Calculated properties

[r²SCAN] AgIn5S8 (F-43m): band centre from the valence band top (filled shells, S 3p) = -2.54 eV
[r²SCAN+rVV10] C2H6K3O8P (P-1): electrons per atom (filled shells, K 3p) = 6.0, band centre from the valence band top (filled shells, K 3p) = -11.08 eV, electrons per atom (filled shells, H 1s) = 0.5, band centre from the valence band top (filled shells, H 1s) = -5.65 eV, electrons per atom (filled shells, C 2p) = 2.2, band centre from the valence band top (filled shells, C 2p) = -5.21 eV
[r²SCAN] Y2PdPt3Ge4 (P-4m2): energy of formation = -0.9 eV/atom
[r²SCAN] FePt6Zn (P4/mmm): mean Bader basin volume (Fe) = 9.4 Å³, mean Bader basin volume (Pt) = 16.4 Å³, mean Bader basin volume (Zn) = 9.8 Å³